1. beta-tantalum oxynitride, gap: G0W0, wavelength: 589, thickness: 500: an independent-particle absorption spectrum (r2SCAN, shifted to G0W0's gap) calculated offset of the absorption edge above E<sub>g</sub> 0.30 eV, refractive index n (λ = 589 nm) 2.84, Δn at 589 nm 0.250
2. tetragonal barium tritelluride [P-42<sub>1</sub>m], gap: HSE06, wavelength: 589, thickness: 500: an independent-particle absorption spectrum (r2SCAN, shifted to HSE06's gap) calculated offset of the absorption edge above E<sub>g</sub> 0.21 eV, refractive index n (λ = 589 nm) 4.24, Δn at 589 nm 0.428